Computed values

DFT (r2SCAN) run on BeO₅Sr₂Ti in Imma, (010) surface finished: ionization energy = 5.28 eV
r2SCAN+rVV10 run on FO₂V in Cc, (010) surface finished: ionization energy = 8.70 eV